First-principles data

Task: estimate the B3LYP-D4/C-PCM result for TS2 of the aqueous Si(OSiH3)F2-OSiH3 + H2O reaction assisted by HF (Si–O cleavage, cluster model of SiO2) (3 further explicit waters, etchant at 1 mol/L, associative path; at this point: 2 H transfers).
Answer: Si(central)–O(leaving) bond length 1.653 Å and magnitude of the imaginary vibrational frequency 104 1/cm

Task: estimate the LAK result for tetragonal Nb4N3 (geometry optimized at the r²SCAN level).
Answer: specific Sharvin conductance, (001) plane 0.538 ×10¹⁵ S/m², specific Sharvin conductance, (100) plane 0.753 ×10¹⁵ S/m², specific Sharvin conductance, (110) plane 0.714 ×10¹⁵ S/m², specific Sharvin conductance, (101) plane 0.744 ×10¹⁵ S/m² and specific Sharvin conductance, (111) plane 0.723 ×10¹⁵ S/m²